{"compound": "rubidium lithium rhenium chloride (RbLiReCl6)", "space_group": "Pmmm, No. 47", "method": "r2SCAN+rVV10", "largest atomic magnetic moment [Bohr magnetons]": 1.70, "magnetization [T]": 0.00, "energetic preference for ferromagnetism over the lowest-lying alternative ordering [meV per magnetic atom]": -67}
{"compound": "Mg3TeSeS", "space_group": "P21, No. 4", "method": "r2SCAN+rVV10", "E_form [eV atom⁻¹]": -1.36}
{"compound": "MgV(BO3)2", "space_group": "R-3", "method": "r2SCAN+U", "E_form [eV atom⁻¹]": -2.71}
{"compound": "KSiBO4", "space_group": "P63, No. 173", "method": "r²SCAN", "clamped-ion permittivity ε∞ computed with the r2SCAN functional": 2.55}
{"compound": "lead yttrium chloride (PbYCl5)", "space_group": "P21/c, No. 14", "method": "r2SCAN+rVV10", "volumetric mass density [g/cm³]": 4.15, "formation energy with respect to competing phases [meV per atom]": 14, "cohesion energy [eV atom⁻¹]": 4.16}
{"compound": "FeCu3Sr2Ba2O8", "space_group": "P-4m2, No. 115", "method": "HSE06", "theoretical direct gap Eg^dir [eV]": 2.88}
{"compound": "ZrGeF6", "space_group": "R3, No. 146", "method": "HSE06", "E_form [eV atom⁻¹]": -3.18}
{"compound": "BaCO3", "space_group": "R3m, No. 160", "system": "ISPIN = 1", "method": "r²SCAN", "volumetric mass density [g/cm³]": 4.38, "cohesion energy [eV atom⁻¹]": 6.06, "observed": "BaCO3 (witherite, Pnma): density 4.29 g/cm³ (specific gravity)"}
{"compound": "yttrium hafnium oxide (Y2Hf5O13)", "space_group": "C2, No. 5", "method": "PBE", "volumetric mass density [g/cm³]": 8.65, "formation energy with respect to competing phases [meV per atom]": 50, "cohesion energy [eV atom⁻¹]": 7.51}
{"compound": "Eu2K2OTe2", "space_group": "I4/mmm, No. 139", "method": "r2SCAN+U, with Eu²⁺ and U = 5 eV", "r2SCAN+U energy of the lowest unoccupied 4f state [eV]": 10.8, "energy position of the topmost occupied 4f state from r²SCAN+U [eV]": 0.7}
{"compound": "Rb3LuP2O8", "space_group": "P-3m1, No. 164", "method": "r²SCAN", "volumetric mass density [g/cm³]": 4.61, "formation energy with respect to competing phases [meV per atom]": -38, "cohesion energy [eV atom⁻¹]": 5.34}
{"compound": "sodium silver hafnium fluoride (NaAgHfF6)", "space_group": "P-6, No. 174", "method": "r²SCAN", "net magnetic moment μ [μ_B/atom]": 0.00}
{"compound": "lanthanum osmium silicide (LaOsSi)", "space_group": "P4/nmm, No. 129", "method": "r²SCAN", "atomic volume [A^3/atom]": 21.8}
{"compound": "titanium tin boride (Ti3Sn2B4)", "space_group": "P-6m2, No. 187", "method": "PBE", "atomic volume [A^3/atom]": 12.9}
{"compound": "lithium chromium titanium oxide (LiCrTiO4)", "space_group": "Imma, No. 74", "method": "r2SCAN+U", "net magnetic moment μ [μ_B/atom]": 0.00}
{"compound": "Pt-Au compound PtAu", "space_group": "R3m, No. 160", "method": "r²SCAN", "volumetric mass density [g/cm³]": 19.86, "formation energy with respect to competing phases [meV per atom]": 17, "cohesion energy [eV atom⁻¹]": 4.53, "electronic density of states at the Fermi level N(EF) [per eV per atom]": 0.95}
{"compound": "gadolinium iron cobalt silicide (GdFe2Co4Si2)", "space_group": "P4/mmm, No. 123", "method": "r²SCAN", "incompressibility [GPa]": 156}
{"compound": "Tl2TeSe4", "space_group": "Pmn21", "method": "a learned potential, quasi-harmonic to first order, on a structure that the potential relaxed and DFT didn't", "average linear thermal expansion coefficient at 300 K (machine-learning potential) [10⁻⁶/K]": 26.3, "Grüneisen γ (300 K, ML potential)": 1.43, "thermal pressure coefficient αK_T at 300 K (MLIP) [MPa/K]": 2.00, "a-axis CTE at 300 K (MLIP) [10⁻⁶/K]": 25.9, "αb (300 K, MLIP) [10⁻⁶/K]": 37.2, "thermal expansion coefficient along the c axis at 300 K from a machine-learned potential [10⁻⁶/K]": 15.7}
{"compound": "AgAsTeO6", "space_group": "R3", "method": "HSE06", "theoretical direct gap Eg^dir [eV]": 2.55}
{"compound": "Li3Ni4O8", "space_group": "C2/m", "method": "r2SCAN+U", "atomic volume [A^3/atom]": 8.8}
{"compound": "MnMgO3 ilmenite", "method": "PBE", "atomic volume [A^3/atom]": 9.9}
{"compound": "Fe5CoP2", "space_group": "P1", "method": "r²SCAN", "volumetric mass density [g/cm³]": 7.36, "cohesion energy [eV atom⁻¹]": 4.62, "electronic density of states at the Fermi level N(EF) [per eV per atom]": 0.613}
{"compound": "Cs2SF6", "space_group": "P4mm", "method": "HSE06", "theoretical direct gap Eg^dir [eV]": 4.78}
{"compound": "AuLa3Sb2Te3", "space_group": "Pmmn, No. 59", "method": "r²SCAN", "E_form [eV atom⁻¹]": -1.43}